Computed values

PBEsol + Boltzmann transport with a constant relaxation time run on Zr5Pd9P7 (No. 38), relaxed using the r2SCAN functional, a the shortest axis and b the longest (remark: the same calculation in r2SCAN missed its lab check on Hall coefficients for a constant mean free path; a component's sign depends on the scattering that is assumed) finished: ordinary Hall effect (OHE) coefficient in a weak a-axis magnetic field at 295 K (negative for electrons) = -3.74 ×10⁻¹⁰ m³/C, ordinary Hall coefficient R_0 at 295 K in a weak field parallel to b (negative for electron-like carriers) = -5.89 ×10⁻¹⁰ m³/C, ordinary weak-field Hall coefficient at 295 K with the field along the c axis (negative for electron-like carriers) = 52.8 ×10⁻¹⁰ m³/C, directionally averaged low-field Hall coefficient R_0 at T = 295 K = 14.4 ×10⁻¹⁰ m³/C
PBE0-D3(BJ)/SMD//B3LYP-D4 with no outer waters run on reaction of aqueous NbF5(H2O)2 with F⁻ to form NbF6⁻ and 2 H2O (remark: the same calculation in ωB97M-V/SMD missed its lab check; the method's mean absolute error on like measurements is 8.8 log units) finished: log stability constant (log₁₀ K) at 25 °C = 27.7
HSE06 on r²SCAN geometries run on a-InGaZnO4 model prepared by cooling at 270 K/ps, O atom (bonded to 1 Ga and 2 Zn; 2.78 Å from the defect) at interstitial H (charge -1; as H on metal; nearest metals Ga at 1.6 Å, Ga at 2.0 Å, In at 2.6 Å, Zn at 3.5 Å and Zn at 3.5 Å) (remark: such values missed their lab check; a learned potential made the glass; usually not the lowest form at this charge) finished: ¹⁷O QCC (C_Q) = 5.42 MHz
transition-state theory on optB88-vdW//r²SCAN+rVV10 run on amorphous SiO2 with 4.1 OH per nm², reaction O-H* + Mo(NMe2)4 → O-Mo(NMe2)3* + HNMe2 (Mo(NMe2)4 = tetrakis(dimethylamido)molybdenum) at a full inhibitor layer of acetic acid (bound by AcOH + OH* → C2H3O2* + H2O; 3.4 per nm²), 1.45 nm² cell, gas at 10 Pa (remark: not checked against measurements; from a constrained structure, not a true saddle; one patch of a glass that a learned potential made; the slab has a lower form; with estimated vibrations) finished: log10(net TOF / s⁻¹) at 150 °C, without competing reactions = -6.1, log10(net TOF / s⁻¹) at 250 °C, without competing reactions = -5.9, log10(net TOF / s⁻¹) at 350 °C, without competing reactions = -5.7
transition-state theory on optB88-vdW//r²SCAN+rVV10 run on amorphous Al2O3 with 7.2×10¹⁴ OH/cm², reaction [C2H3O2]* + Mo(PhEt)2 → [C2H3O2]Mo(PhEt)* + PhEt (Mo(PhEt)2 = bis(ethylbenzene)molybdenum) at a full inhibitor layer of acetic acid (bound by AcOH + OH* → C2H3O2* + H2O; 5.4 per nm²), less one molecule per cell,, cell footprint 1.11 nm², gas pressure set to 10 Pa (remark: not checked against measurements; a higher saddle may lie on the way; an unconfirmed saddle; one patch of a glass that a learned potential made; the reference layer relaxed to a lower form; the slab has a lower form; with estimated vibrations) finished: log10(net TOF / s⁻¹) at 150 °C, without competing reactions = -9.1, log10(net TOF / s⁻¹) at 250 °C, without competing reactions = -7.3, log10(net TOF / s⁻¹) at 350 °C, without competing reactions = -6.1
detailed balance with unit sticking on r²SCAN+rVV10//rev-vdW-DF2 run on WO2 adsorbed on Si-terminated tetragonal WSi2(112) (remark: the same calculation in rev-vdW-DF2 missed its lab check on binding energies; the surface itself rearranges) finished: base-10 logarithm of the desorption rate constant in s⁻¹ at 200 °C = -50.0, base-10 logarithm of the desorption rate constant in s⁻¹ at 300 °C = -38.1, base-10 logarithm of the desorption rate constant in s⁻¹ at 400 °C = -29.8
rev-vdW-DF2//r²SCAN+rVV10 run on β-ZrF4(100) + 1 ZrF4 unit, ligand transfer F* + TiCl4 → Cl* + TiFCl3, which hands Cl to the added Zr atom (originally bonded to 6 F), lateral cell area of 1.54 nm² (remark: not checked against measurements) finished: adsorption energy before reaction (negative if bound) = -0.62 eV, reaction energy from the separated reactants to the separated products = 0.09 eV, energy of the adsorbed products relative to the separated reactants, before desorption = -0.63 eV, energy of the desorbed gaseous product relative to its adsorbed state = 0.73 eV
scalar-relativistic r²SCAN run on an isolated pair of neutral He and Ir atoms, lowest electronic state found, the interaction energy over the bare nuclei's repulsion (remark: not checked against measurements; lacks spin-orbit coupling, which matters here) finished: Coulomb screening function at an internuclear distance of 2 Å = 0.000305, Coulomb screening function at an internuclear distance of 2.2 Å = 0.000210, Coulomb screening function at an internuclear distance of 2.4 Å = 0.000136, Coulomb screening function at an internuclear distance of 2.6 Å = 9.01e-05, Coulomb screening function at an internuclear distance of 2.8 Å = 6.13e-05